According to scalar-relativistic r2SCAN, an isolated pair of neutral Mn and In atoms (lowest electronic state found) has an E(next) − E(lowest) for the electron configurations found at R = 0.9 Å of 0.45 eV, an E(next) − E(lowest) for the electron configurations found at R = 1 Å of 0.14 eV, an E(next) − E(lowest) for the electron configurations found at R = 1.1 Å of 0.32 eV, an E(next) − E(lowest) for the electron configurations found at R = 1.2 Å of 0.23 eV, an E(next) − E(lowest) for the electron configurations found at R = 1.3 Å of 0.48 eV and an E(next) − E(lowest) for the electron configurations found at R = 1.4 Å of 0.13 eV.
According to r2SCAN with half a core hole, an O atom (neighbours Zn at 1.95 Å (which has 4 O), Zn at 2.00 Å (4 O), Zn at 2.05 Å (4 O), In at 2.06 Å (6 O)) in a-InGaZnO4 at a low density of 4.75 g/cm³ (quenched, defect-free, sample ID 3, 1 eV broadening applied, energy calibrant: measured ZnO peak) (remark: not checked against measurements; a learned potential made the glass) has an O K-edge XANES peak height (absolute cross section, peak 1 of 5) of 0.87 Mb, an O K-edge XAS peak cross-section (peak 2 of 5) of 1.11 Mb, an O K-edge XAS peak height (absolute cross section, 3rd of 5 peaks) of 0.87 Mb, a cross section at the 4th of 5 maxima in the O K-edge XANES of 0.64 Mb and a cross section at the 5th of 5 maxima in the O K-edge XANES of 0.47 Mb.
According to RPBE on r2SCAN geometries, Si_i in amorphous Ta50C25N25 (largest interstitial voids as initial sites, relaxed, arithmetic mean over sites) (remark: not checked against measurements; a learned potential made the glass; the glass settled further at some sites) has a solution energy relative to bulk Si of 0.63 eV.
According to LDA on r2SCAN+rVV10 geometries, a vacuum-separated ZrO2 (011) slab containing 8 cation planes and constructed from the non-centrosymmetric orthorhombic structure (space group Pca2_1) (polar axis [001], adsorbates: F⁻ (positive face) and H⁺ (negative face), 1 each per 38 Å²) (remark: not checked against measurements; rough, as the bare film leaves this phase) has an adsorption energy ΔE_ads of HF on the bare slab, normalized per pair of surface charges added (negative if stabilizing) of -1.621 eV.